{"formula": "ZrPtSi", "sg": "Pnma", "case": "dilute Y solute", "xc": "r2SCAN", "remark": "it replaces Zr; with a chemical potential of -2.33 eV for the replaced atom", "solution energy relative to the elemental solute [eV]": -1.99}
{"formula": "face-centered cubic iridium", "case": "dilute Ag dopant", "xc": "r2SCAN", "remark": "it replaces Ir", "solution energy relative to the elemental solute [eV]": 1.55, "dissolution enthalpy under solute-saturated conditions [eV]": 1.55, "volume change [Å³ per solute atom]": 2.3, "maximum binding energy between the solute and a neighbouring vacancy [eV]": 0.08}
{"formula": "cubic Nb₃Cr₃N", "sg": "Fd-3m", "case": "dilute Al dopant", "xc": "r2SCAN", "remark": "it replaces Cr; with a chemical potential of 0.0 eV for the replaced atom", "solution energy relative to the elemental solute [eV]": -1.10}
{"formula": "Ag", "sg": "Fm-3m", "case": "dilute Se solute", "xc": "r2SCAN", "remark": "it replaces Ag", "solution energy relative to the elemental solute [eV]": 0.08, "dissolution enthalpy under solute-saturated conditions [eV]": 0.48, "volume change [Å³ per solute atom]": 5.3, "maximum binding energy between the solute and a neighbouring vacancy [eV]": 0.27}
{"formula": "rocksalt niobium carbide", "case": "dilute Ga dopant", "xc": "r2SCAN", "remark": "it replaces Nb; with a chemical potential of -1.29 eV for the replaced atom", "solution energy relative to the elemental solute [eV]": 2.50}
{"formula": "orthorhombic RuIr₃O₈", "sg": "Immm", "case": "dilute Ga dopant", "xc": "r2SCAN", "remark": "it replaces Ru; with a chemical potential of -1.47 eV for the replaced atom", "solution energy relative to the elemental solute [eV]": -3.31}
{"formula": "Ti2GeSi3", "sg": "C2221", "case": "dilute B solute on Si's site", "xc": "r2SCAN", "remark": "with a chemical potential of -0.05 eV for the replaced atom", "solution energy relative to the elemental solute [eV]": 1.67}
{"formula": "tetragonal Mg₂CoIr₅B₂", "sg": "P4/mbm", "case": "dilute Si dopant", "xc": "r2SCAN", "remark": "it replaces Co; with a chemical potential of -0.34 eV for the replaced atom", "solution energy relative to the elemental solute [eV]": -2.68}
{"formula": "α-Zr₅Si₄", "case": "dilute B at the Si position (BSi)", "xc": "r2SCAN", "remark": "with a chemical potential of -1.24 eV for the replaced atom", "solution energy relative to the elemental solute [eV]": 0.21}
{"formula": "cubic MgAg₂In", "sg": "Fm-3m", "case": "dilute La dopant", "xc": "r2SCAN", "remark": "it replaces Mg; with a chemical potential of -0.46 eV for the replaced atom", "solution energy relative to the elemental solute [eV]": -0.21}
{"formula": "hexagonal ScPdGe", "sg": "P-62m", "case": "dilute B at the Ge position (BGe)", "xc": "r2SCAN", "remark": "with a chemical potential of -1.11 eV for the replaced atom", "solution energy relative to the elemental solute [eV]": 0.26}
{"formula": "cubic TiW₃", "sg": "Fm-3m", "case": "dilute Si dopant", "xc": "r2SCAN", "remark": "it replaces W; with a chemical potential of -0.11 eV for the replaced atom", "solution energy relative to the elemental solute [eV]": -0.76}
{"formula": "La3Ni13B2", "sg": "P6/mmm", "case": "dilute Al solute", "xc": "r2SCAN", "remark": "it replaces Ni; with a chemical potential of -0.13 eV for the replaced atom", "solution energy relative to the elemental solute [eV]": -1.21}
{"formula": "WC-type NbN", "sg": "P-6m2", "case": "dilute Sn solute", "xc": "r2SCAN", "remark": "it replaces Nb; with a chemical potential of -1.63 eV for the replaced atom", "solution energy relative to the elemental solute [eV]": 3.73}
{"formula": "IrPdB", "sg": "Fdd2", "case": "dilute Cu solute", "xc": "r2SCAN", "remark": "it replaces Pd; with a chemical potential of -0.4 eV for the replaced atom", "solution energy relative to the elemental solute [eV]": -0.28}
{"formula": "hexagonal Y₃NiIr₂In₃", "sg": "P-62m", "case": "dilute Sn dopant", "xc": "r2SCAN", "remark": "it replaces In; with a chemical potential of -0.73 eV for the replaced atom", "solution energy relative to the elemental solute [eV]": -1.03}
{"formula": "tetragonal platinum manganese (MnPt)", "sg": "P4/mmm", "case": "dilute Ti dopant", "xc": "r2SCAN", "remark": "it replaces Mn; with a chemical potential of -1.23 eV for the replaced atom", "solution energy relative to the elemental solute [eV]": -1.52}
{"formula": "monoclinic NiPtSi₂", "sg": "P2₁/m", "case": "dilute Bi dopant", "xc": "r2SCAN", "remark": "it replaces Si; with a chemical potential of -0.37 eV for the replaced atom", "solution energy relative to the elemental solute [eV]": 2.03}
{"formula": "tetragonal Ti₈AlC₄", "sg": "I4/m", "case": "dilute Fe dopant", "xc": "r2SCAN", "remark": "it replaces Al; with a chemical potential of -0.95 eV for the replaced atom", "solution energy relative to the elemental solute [eV]": 0.82}
{"formula": "YSi2", "sg": "P6/mmm", "case": "dilute Rh solute", "xc": "r2SCAN", "remark": "it replaces Si; with a chemical potential of 0.0 eV for the replaced atom", "solution energy relative to the elemental solute [eV]": -3.13}
{"formula": "orthorhombic dicobalt silicide", "case": "dilute Rh dopant", "xc": "r2SCAN", "remark": "it replaces Co; with a chemical potential of 0.0 eV for the replaced atom", "solution energy relative to the elemental solute [eV]": -0.39}
{"formula": "δ-dinickel silicide", "case": "dilute P dopant", "xc": "r2SCAN", "remark": "it replaces Si; with a chemical potential of -1.27 eV for the replaced atom", "solution energy relative to the elemental solute [eV]": -0.88}
{"formula": "tetragonal Fe2B", "sg": "I4/mcm", "case": "dilute Si solute", "xc": "r2SCAN", "remark": "it replaces B; with a chemical potential of -0.73 eV for the replaced atom", "solution energy relative to the elemental solute [eV]": 0.07}
{"formula": "MnCoP", "sg": "Pnma", "case": "dilute Sn solute", "xc": "r2SCAN", "remark": "it replaces P; with a chemical potential of -1.55 eV for the replaced atom", "solution energy relative to the elemental solute [eV]": 1.79}